First-principles data

| Formula | Case | Functional | Remark | Result |
|---|---|---|---|---|
| α-quartz silica | Zr_{Si}–P_{Si} pair, ground-state structure at each charge state q | HSE | not checked against measurements | relaxation volume in charge state +1 with the Fermi level at the valence band maximum 12.9 Å3; relaxation volume at charge +1, Fermi level at the bottom of the conduction band 29.8 Å3; formation energy shift per percent of tensile biaxial (001) strain, q = +1, at EF = EV -45 meV/%; lowest slope of formation energy vs. tensile strain among defect orientations, uniaxial stress along [100], charge +1, Fermi level at the valence band maximum -57 meV/%; max ∂E_form/∂ε for [100] uniaxial stress, tension positive, maximum taken over orientations, charge state q = +1, εF = VBM 44 meV/% |
| non-crystalline Ga-Zn oxide of metal composition Ga:Zn = 2:1 | Zn atom (bonded to 4 O; 3.67 Å from the defect) at an O vacancy holding one H (charge -1; as H on metal; the missing O was bonded to 3 Ga; nearest metals Ga at 1.2 Å, Ga at 1.8 Å, Ga at 2.8 Å, Ga at 2.9 Å and Zn at 3.5 Å) | r²SCAN | such values missed their lab check; a learned potential made the glass; metals trap two of the electrons | QCC C_Q for Zn-67 32.0 MHz; η (EFG) 0.82 |
| Si₂Cl₆ adsorbate on a C54-type TiSi₂(111) slab with Si termination and 3.7 preadsorbed N(CH₃)₂ per nm² | A = 1.36 nm² | RPBE//rev-vdW-DF2 | the same calculation in rev-vdW-DF2 missed its lab check on clean surfaces | chemisorption or physisorption energy (negative if bound) 0.31 eV; adsorption energy difference from the bare surface (positive if weaker) -0.07 eV |
| amorphous phase of In-Ga-Zn-O with 3:1:1 cation stoichiometry | In atom (neighbours O at 2.10, 2.12, 2.16, 2.16, 2.18 and 2.59 Å; nearest metal Zn at 2.90 Å; 2.96 Å from the defect) at interstitial H (charge +1; as a hydroxyl; nearest metals Ga at 2.4 Å, Zn at 2.4 Å, Zn at 2.7 Å, In at 3.0 Å and In at 3.2 Å) | r2SCAN ΔSCF | not checked against measurements; a learned potential made the glass; without the cell's charged background, about 0.2 eV higher per unit of positive charge | In 3d BE shift vs. mean In BE of the defect-free film -0.17 eV |
| (1̄11) face of bare monoclinic ZrO₂ | ordered monolayer of the alcohol C8H18O (R-OH → RO* + H*, R = octyl, H* on a surface anion) | rev-vdW-DF2 | not checked against measurements; a small difference, which magnifies errors; at one density or more, protons moved, so the layer isn't quite the equation's product | energy change per molecule added on taking the packing density from 2.25 to 4.51 per nm² (negative if energy is released) -1.6 eV |
| an O vacancy holding one H in amorphous In-Ta oxide (In:Ta = 5:1) | charge +1, with H bonded to In at 1.80 Å, Ta at 2.15 Å, and 2.58 Å from the nearest O | r²SCAN | a learned potential made the glass; this method's wavenumbers just missed their lab check | highest H vibrational frequency in the harmonic approximation 1513 1/cm; net atomic charge of H from Bader analysis -0.46 e |
| (OH + H)/Ge(100)-(2×1) (one pair per dimer, all OH on one side of the row) | Ti atom (in C6H18N3Ti; bonded to 3 N, and to O of the surface) of the adsorbed product of the step O-H* + Ti(NMe2)4 → O-Ti(NMe2)3* + HNMe2, coverage 0.78 × 10¹⁴ cm⁻² | HSE06 ΔSCF on r2SCAN+rVV10 geometries | not checked against measurements; the product may have lower forms; less sure, as electrons probably drifted into a level that the hole pulls down; less sure for a transition metal in a compound | core-level Ti 2p3/2 binding-energy shift (relative to Ti bonded to 4 N in gaseous Ti(NMe2)4) -0.18 eV |
| (OH + H)/Si(100)-(2×1) (one pair per dimer, all OH on one side of the row) | C atom (in a molecule with no bond to the surface; bonded to 2 O and C) of intact adsorbed CF3COOH, coverage 0.85 × 10¹⁴ cm⁻² | r2SCAN on r2SCAN+rVV10 geometries | the surface is metastable, as it has a lower form; at best metastable, as a reacted form is lower; less sure, as electrons probably drifted into a level that the hole pulls down; a charge-transfer final state, so the main line may lie higher | atoms-in-molecules (AIM) charge on C with the core vacancy present and its charge counted 0.49 e; ΔN_Bader of the adsorbate (core-hole state minus ground state, overestimates charge transfer) 0.61 |
| hydroxylated HfO₂(001) of the monoclinic phase, with 7.6 bridging OH groups per nm² | reaction O-H* + (O)2Zr(C5H5)(NMe2)* → (O)3Zr(C5H5)* + HNMe2 (later ligand exchange; following O-H* + ZrCp(NMe2)3 → O-Zr(C5H5)(NMe2)2* + HNMe2 and then O-H* + O-Zr(C5H5)(NMe2)2* → (O)2Zr(C5H5)(NMe2)* + HNMe2; the grafted Zr is bonded to three O of the surface), simulation cell of area 1.06 nm² | rev-vdW-DF2//r2SCAN+rVV10 | r2SCAN+rVV10 missed its lab check on barriers; a higher saddle may lie on the way | energy barrier 0.76 eV; Ea,rev (from adsorbed products) 0.32 eV |
| Y₂Si₂O₇ glass | one He atom, at one cell's bottleneck, in a ring of 2 Y, 2 Si and 4 O atoms, centred 1.67 Å from the nearest atom of the undisturbed glass, closest contact He to O 2.11 Å | PBE0-D3(BJ) on r2SCAN+rVV10 geometries | not checked against measurements; a learned potential made the glass | permeation activation energy EP (maximum along the most favorable pathway through the glass, measured from the free gas) 1.30 eV; percolation barrier for diffusion through the glass, measured from the deepest site 1.29 eV |
| amorphous phase of In-Ga-Zn-O with 1:3:6 cation stoichiometry | Zn atom (bonded to 4 O at 1.92 to 2.11 Å) (the higher in coupling of 2 such), defect-free, melt-quenched sample 7 | r²SCAN | such values missed their lab check; a learned potential made the glass | QCC C_Q for Zn-67 28.7 MHz; η (EFG) 0.53 |
| amorphous In-Ga oxide (In:Ga = 1:1) | O atom (bonded to 3 In and 1 Ga; 3.09 Å from the defect) at an O vacancy (charge 0; the missing O was bonded to 1 In and 2 Ga; nearest metals Ga at 1.5 Å, In at 1.6 Å, Ga at 2.6 Å, Ga at 3.3 Å and In at 3.4 Å) | r²SCAN | such values missed their lab check; a learned potential made the glass | oxygen-17 quadrupolar coupling C_Q -1.88 MHz; η (EFG) 0.83 |
| the gas-phase protolysis Al(CH3CH(CH3)O)(CH3)2 + CH3OH → Al(CH3O)(CH3)2 + CH3CH(CH3)OH | - | transition-state theory with Eckart tunneling on ωB97M-V//ωB97X-D3(BJ) | this method missed its lab check on rates; overstated, as the saddle lies below the reactants | common logarithm of the high-pressure limiting rate coefficient in cm³ molecule⁻¹ s⁻¹ at 100 °C -9.6; common logarithm of the high-pressure limiting rate coefficient in cm³ molecule⁻¹ s⁻¹ at 200 °C -9.6; common logarithm of the high-pressure limiting rate coefficient in cm³ molecule⁻¹ s⁻¹ at 300 °C -10.0; common logarithm of the high-pressure limiting rate coefficient in cm³ molecule⁻¹ s⁻¹ at 400 °C -10.6 |
| Ruddlesden-Popper Ca5Hf4O13 | stress-free, space group Cmc21 | GGA-PBEsol | not checked against measurements | lowest Γ-point optical phonon frequency (44-atom cell, no LO-TO splitting) 55 1/cm; highest optical phonon frequency at q = 0 (44-atom cell, no non-analytical correction) 783 1/cm |
| C diffusion along the coincidence interface of Rh(111) with two sheets of graphene | near-coincidence match of 13:16 surface cells, in-plane rotation 13.9°, misfit accommodated by straining graphene -1.6% and -1.6% | RPBE+D4 | the same calculation in r2SCAN missed its lab check; an idealized interface; its electronic state is unsure; its dispersion energy is unsure | Em(C_i) along [1̄01] 0.84 eV; Em(C_i) along [12̄1] 0.84 eV |
| Cl-doped 2H-MoSe₂ (P63/mmc, 6.25% of Se sites substituted, 2.0×10²¹ cm⁻³) | bulk, neutral dopants in a periodic supercell, pristine r2SCAN+rVV10 lattice constants, 3m site symmetry, SOC neglected | LAK on r2SCAN+rVV10 geometries | not checked against measurements; another form is close in energy, and other methods may prefer it; its carriers are neither clearly free nor bound | VBM shift upon doping, with host-core alignment -0.070 eV; Bloch character retained by the valence band edge 96 %; Cl contribution to the valence band maximum 0.5 %; exchange splitting of the valence band maximum (minority minus majority spin) 0.104 eV |